Calculated properties

Task: estimate the all-electron r²SCAN ΔSCF on r²SCAN+rVV10 geometries result for a Ga atom (bonded to C) of gaseous methylgallium (GaMe) (molecule in vacuo) (remark: its lab check passed, but lacked some of these elements).
Answer: Ga 2p3/2 core-level shift (CLS) from gallium coordinated to 3 C in an isolated GaMe3 molecule 1.10 eV

Task: estimate the r²SCAN ΔSCF on r²SCAN+rVV10 geometries result for a surface Ga atom (bonded to 4 O; level with the adsorbate-free surface's top heavy atom; one of 2 alike) beside intact adsorbed acetic acid on clean β-Ga2O3(010) slab (θ = 0.73 nm⁻²) (remark: its lab check passed, but had no case like this; the surface is metastable, as it has a lower form; at best metastable, as a reacted form is lower; a bond of the surface opens).
Answer: gallium 2p3/2 core-electron binding energy shift (ΔCEBE) from the same level in the substrate 0.03 eV, ΔBE_initial(Ga 2p3/2) vs. substrate peak -0.02 eV and final-state component of the Ga 2p3/2 CLS (referenced to the substrate line) 0.05 eV

Task: estimate the PBEsol ΔSCF on r²SCAN+rVV10 geometries result for a surface Ga atom (bonded to 3 N, and to Co of the adsorbate; 0.1 Å above the adsorbate-free surface's top heavy atom) beside intact adsorbed CoCp(CO)2 on pristine GaN (10-10) facet (θ = 1.01 nm⁻²) (remark: its lab check passed, but had no case like this).
Answer: gallium 2p3/2 core-electron binding energy shift (ΔCEBE) from the same level in the substrate 0.45 eV

Task: estimate the r²SCAN ΔSCF on r²SCAN+rVV10 geometries result for a surface Ga atom (bonded to 4 O, and to O of the adsorbate; 2.3 Å below the adsorbate-free surface's top heavy atom) beside the adsorbed product of the step O-SnMe(NMe2)2* + H2O → O-SnMe(NMe2)(OH)* + HNMe2 (earlier: SnMe(NMe2)3 binds at O-H and loses NMe2 as HNMe2) on a-InGaZnO4 with OH coverage of 6.9 nm⁻² (θ = 0.86 nm⁻²) (remark: its lab check passed, but had no case like this; one small patch, and a learned potential made the glass; the surface is metastable, as it has a lower form; the product may have lower forms).
Answer: gallium 2p3/2 core-electron binding energy shift (ΔCEBE) from the same level in the substrate 0.51 eV, ΔBE_initial(Ga 2p3/2) vs. substrate peak 0.35 eV and final-state component of the Ga 2p3/2 CLS (referenced to the substrate line) 0.16 eV

Q: What does r²SCAN ΔSCF on r²SCAN+rVV10 geometries give for a surface Ga atom (bonded to 3 As, and to S of the adsorbate; 0.2 Å below the adsorbate-free surface's top heavy atom) beside the adsorbed product of the step H2S → SH* + H* (H2S dissociates at a bond to H) on pristine GaAs (110) facet (θ = 0.74 nm⁻²) (remark: its lab check passed, but had no case like this; the product may have lower forms)?
A: The gallium 2p3/2 core-electron binding energy shift (ΔCEBE) from the same level in the substrate is -0.07 eV, the ΔBE_initial(Ga 2p3/2) vs. substrate peak is -0.37 eV and the final-state component of the Ga 2p3/2 CLS (referenced to the substrate line) is 0.30 eV.

Q: What does HSE06 ΔSCF on r²SCAN+rVV10 geometries give for a Ga atom (bonded to 3 C, and to O of the surface) of intact adsorbed GaMe3 on am-HfO2 with a surface F concentration of 6.7 at./nm² (θ = 0.84 nm⁻²) (remark: not checked against measurements; one small patch, and a learned potential made the glass; the surface is metastable, as it has a lower form)?
A: The Ga 2p3/2 core-level shift (CLS) from gallium coordinated to 3 C in an isolated GaMe3 molecule is -0.75 eV.